DFT results

[ωB97X-D3(BJ)] gaseous TeMe(NEt2)⁻, doublet, in loosely held pieces, anion of: (diethylamido)(methyl)tellurium: Te partial atomic charge (Hirshfeld) = -0.62 e, unpaired spin population on tellurium from Hirshfeld analysis = 0.03